[DFT (LDA)] CaAl₂Si₂ (P6₃/mmc, no. 194), Ge substitutional on Si (Ge(Si)), substituted fraction x = 1/12 (remark: doubtful: it includes the strain energy of another functional's geometry): substitution energy = -0.3 eV
[DFT (LDA)] orthorhombic AgCNS, Bi substitutional on S (Bi(S)), substituted fraction x = 1/8 (remark: doubtful: it includes the strain energy of another functional's geometry): substitution energy = 2.1 eV
[r2SCAN-L] 1T-platinum(IV) sulfide (P-3m1, no. 164), Hf substitutional on Pt (Hf(Pt)), substituted fraction x = 1/9 (remark: doubtful: it includes the strain energy of another functional's geometry): substitution energy = -3.5 eV
[r2SCAN+D3(BJ)+SOC] HRbS (R3m), potassium on the rubidium site, 1 of 12 replaced (remark: doubtful: it includes the strain energy of another functional's geometry): substitution energy = 0.0 eV
[hybrid DFT (HSE06)] Y2RuNi3Ga4 (P-4m2), Sn substituting for Ga (site 2 of 3), 1 in 16: substitution energy = 0.3 eV
[DFT-PBEsol] NbVO₅ (Pnma, no. 62), Ge substitutional on O (Ge(O)) (site 3 of 4), substituted fraction x = 1/20: substitution energy = 5.8 eV
[hybrid DFT (HSE06)] Chevrel-phase Mo₆BiSe₈, P substitutional on Se (P(Se)) (4-fold site), substituted fraction x = 1/16 (remark: doubtful: it includes the strain energy of another functional's geometry): substitution energy = 0.8 eV
[hybrid DFT (HSE06)] Ga₂PAs (P1, no. 1), Ge substitutional on Ga (Ge(Ga)) (site 3 of 4), +2% equibiaxial strain in (010) ∥ cubic {110}, replacing 1 in every 16 (remark: doubtful: it includes the strain energy of another functional's geometry): substitution energy = 2.0 eV